{"compound": "Sr-Au-Ga compound SrAu3Ga5", "space_group": "Cmcm, no. 63", "method": "r2SCAN meta-GGA", "width of the hyperbolic region [eV]": 0.00, "mean imaginary part of the interband dielectric function from 800 to 2500 nm": 54}
{"compound": "Y-Pt-Cu-Zn compound Y2Pt5Cu2Zn", "space_group": "P4/mbm, no. 127", "method": "r2SCAN meta-GGA", "width of the hyperbolic region [eV]": 0.00, "mean imaginary part of the interband dielectric function from 800 to 2500 nm": 49}
{"compound": "Nb-Mo-Ni compound Nb6MoNi", "space_group": "I4/mmm, no. 139", "method": "r2SCAN meta-GGA", "width of the hyperbolic region [eV]": 0.00, "mean imaginary part of the interband dielectric function from 800 to 2500 nm": 76}
{"compound": "YPt7Bi2P2 (yttrium platinum bismuth phosphide)", "space_group": "I4/mmm, no. 139", "method": "r2SCAN meta-GGA", "width of the hyperbolic region [eV]": 0.00, "mean imaginary part of the interband dielectric function from 800 to 2500 nm": 42}
{"compound": "La5MgIn6", "space_group": "Immm", "method": "r2SCAN meta-GGA", "width of the hyperbolic region [eV]": 0.00, "mean imaginary part of the interband dielectric function from 800 to 2500 nm": 41}
{"compound": "Sr4Au3Ge (strontium gold germanide)", "space_group": "Pmm2, no. 25", "method": "r2SCAN meta-GGA", "width of the hyperbolic region [eV]": 0.00, "mean imaginary part of the interband dielectric function from 800 to 2500 nm": 25}
{"compound": "Sr2Ag4Zn3", "space_group": "Fmmm", "method": "r2SCAN meta-GGA", "width of the hyperbolic region [eV]": 0.00, "mean imaginary part of the interband dielectric function from 800 to 2500 nm": 40}
{"compound": "La4ZnSe3 (lanthanum zinc selenide)", "space_group": "I4/mmm, no. 139", "method": "r2SCAN+rVV10", "width of the hyperbolic region [eV]": 0.00, "mean imaginary part of the interband dielectric function from 800 to 2500 nm": 22}
{"compound": "Hf-Zn compound Hf3Zn5", "space_group": "Cmcm, no. 63", "method": "r2SCAN meta-GGA", "width of the hyperbolic region [eV]": 0.00, "mean imaginary part of the interband dielectric function from 800 to 2500 nm": 42}
{"compound": "Mg5Rh2Au", "space_group": "Pbam", "method": "r2SCAN meta-GGA", "width of the hyperbolic region [eV]": 0.00, "mean imaginary part of the interband dielectric function from 800 to 2500 nm": 38}
{"compound": "LaPdAu2Zn2", "space_group": "Cmmm", "method": "r2SCAN meta-GGA", "width of the hyperbolic region [eV]": 0.00, "mean imaginary part of the interband dielectric function from 800 to 2500 nm": 36}
{"compound": "La-Ag-Ga-Sn compound La2Ag4Ga3Sn", "space_group": "P-4m2, no. 115", "method": "r2SCAN meta-GGA", "width of the hyperbolic region [eV]": 0.00, "mean imaginary part of the interband dielectric function from 800 to 2500 nm": 30}
{"compound": "Ag-Au-Zn compound Ag2Au3Zn6", "space_group": "Cmmm, no. 65", "method": "r2SCAN meta-GGA", "width of the hyperbolic region [eV]": 0.00, "mean imaginary part of the interband dielectric function from 800 to 2500 nm": 38}
{"compound": "La-Au-Zn-Ga compound LaAuZn2Ga", "space_group": "Imm2, no. 44", "method": "r2SCAN meta-GGA", "width of the hyperbolic region [eV]": 0.00, "mean imaginary part of the interband dielectric function from 800 to 2500 nm": 35}
{"compound": "CaNiCuSi2 (calcium nickel copper silicide)", "space_group": "I-4m2, no. 119", "method": "r2SCAN meta-GGA", "width of the hyperbolic region [eV]": 0.00, "mean imaginary part of the interband dielectric function from 800 to 2500 nm": 21}
{"compound": "Rh-Au-Zn compound RhAu2Zn6", "space_group": "C2/m, no. 12", "method": "r2SCAN meta-GGA", "width of the hyperbolic region [eV]": 0.00, "mean imaginary part of the interband dielectric function from 800 to 2500 nm": 33}